Simulation summary

Task: estimate the r2SCAN meta-GGA result for SrRu2Si2 (space group Fddd).
Answer: DOS at E$_{F}$ 0.21 per eV per atom

Task: estimate the r2SCAN meta-GGA result for NiTa$_{8}$Se$_{8}$ (space group Pnma, #62).
Answer: DOS at E$_{F}$ 0.47 per eV per atom

Task: estimate the r2SCAN meta-GGA result for NiAs-type BeTe.
Answer: DOS at E$_{F}$ 0.11 per eV per atom

Task: estimate the r2SCAN meta-GGA result for Ba$_{2}$PdIn$_{2}$ (space group C2/m, #12).
Answer: DOS at E$_{F}$ 0.74 per eV per atom

Q: What does r2SCAN meta-GGA give for Fe$_{3}$Ni$_{3}$Al$_{2}$ (space group Pmmm, #47)?
A: The DOS at E$_{F}$ is 0.66 per eV per atom.

Q: What does r2SCAN meta-GGA give for La$_{2}$Pd$_{4}$Ga$_{5}$ (space group Fmmm, #69)?
A: The DOS at E$_{F}$ is 0.34 per eV per atom.

Q: What does r2SCAN meta-GGA give for Mn$_{2}$PtAu$_{4}$ (space group C2/m, #12)?
A: The DOS at E$_{F}$ is 0.31 per eV per atom.

Q: What does r2SCAN meta-GGA give for Nb$_{6}$RhPt (space group Pm$\bar{3}$, #200)?
A: The DOS at E$_{F}$ is 0.87 per eV per atom.

Task: estimate the r2SCAN meta-GGA result for Ti$_{6}$Nb$_{5}$Pd (space group Immm, #71).
Answer: DOS at E$_{F}$ 1.41 per eV per atom

Q: What does r2SCAN meta-GGA give for MgPd3Au3 (space group P63/m)?
A: The DOS at E$_{F}$ is 0.31 per eV per atom.

Task: estimate the r2SCAN meta-GGA result for CaNi$_{3}$PtB (space group P6/mmm, #191).
Answer: DOS at E$_{F}$ 0.38 per eV per atom

Q: What does r2SCAN meta-GGA give for Pd6PtGa (space group P4/mmm)?
A: The DOS at E$_{F}$ is 1.01 per eV per atom.

Task: estimate the r2SCAN meta-GGA result for La$_{5}$IrAg$_{2}$ (space group Pbam, #55).
Answer: DOS at E$_{F}$ 1.05 per eV per atom

Q: What does r2SCAN meta-GGA give for La$_{3}$In$_{2}$Ga$_{2}$ (space group C2/m, #12)?
A: The DOS at E$_{F}$ is 0.64 per eV per atom.

Task: estimate the r2SCAN meta-GGA result for Sc$_{3}$Pd$_{2}$Au$_{3}$ (space group P$\bar{6}$2m, #189).
Answer: DOS at E$_{F}$ 0.68 per eV per atom

Q: What does r2SCAN meta-GGA give for TiTa$_{3}$Mn$_{8}$ (space group P3m1, #156)?
A: The DOS at E$_{F}$ is 0.74 per eV per atom.

Task: estimate the r2SCAN meta-GGA result for SrMg$_{3}$Ir$_{2}$ (space group P6/mmm, #191).
Answer: DOS at E$_{F}$ 0.47 per eV per atom

Task: estimate the r2SCAN meta-GGA result for Ca$_{4}$Rh$_{7}$Sn$_{6}$ (space group Im$\bar{3}$m, #229).
Answer: DOS at E$_{F}$ 0.34 per eV per atom

Q: What does r2SCAN meta-GGA give for CrV4Se8 (space group F-43m)?
A: The DOS at E$_{F}$ is 0.66 per eV per atom.

Task: estimate the r2SCAN meta-GGA result for Pd2Pt8Cu (space group C2/m).
Answer: DOS at E$_{F}$ 1.23 per eV per atom

Q: What does r2SCAN meta-GGA give for BaNi2In2 (space group C2/m)?
A: The DOS at E$_{F}$ is 0.61 per eV per atom.

Task: estimate the r2SCAN meta-GGA result for Ti$_{3}$Ni$_{7}$ (space group P$\bar{1}$, #2).
Answer: DOS at E$_{F}$ 0.71 per eV per atom

Task: estimate the r2SCAN meta-GGA result for La$_{4}$Pd$_{2}$Ga$_{5}$ (space group P2/m, #10).
Answer: DOS at E$_{F}$ 0.67 per eV per atom

Task: estimate the r2SCAN meta-GGA result for Mg4Ga (space group Imma).
Answer: DOS at E$_{F}$ 0.34 per eV per atom